r2SCAN+rVV10 run on MgAl2Se4(0001) (R-3m) on top of MoTe2(0001) (P63/mmc) finished: work of separation = 0.23 J m⁻², shortest nearest-neighbor distance across the interface = 3.76 Å, interface dipole (ID) = -0.05 eV
r2SCAN+rVV10 run on Na(100) (Im-3m) on top of TmIn3(100) (Pm-3m) finished: work of separation = 1.05 J m⁻², shortest nearest-neighbor distance across the interface = 3.22 Å, work function of Na minus that of TmIn3 = -1.61 eV
r2SCAN+rVV10 run on ZrN(001)–Cu(111) interface finished: work of separation = 2.37 J m⁻², effective work of adhesion min(W_sep, 2γ_metal) = 2.37 J m⁻², contact angle θ = 74 deg, interface distance d_int = 2.48 Å
r2SCAN+rVV10 run on Nb4N5(001) (I4/m) on top of K2PtCl6(100) (Fm-3m) (remark: this method failed a lab check: work of separation) finished: work of separation = 1.08 J m⁻²